Computed values

| Crystal | Symmetry | Functional | Remark | Energy of mixing from TiRh2Si and TiRh2Ge in the I4/mmm structure [meV/atom] |
|---|---|---|---|---|
| Rh4Ti2SiGe | Cmmm, orthorhombic | WC | doubtful: the cell and its end members may not have kept one structure | 1.414 |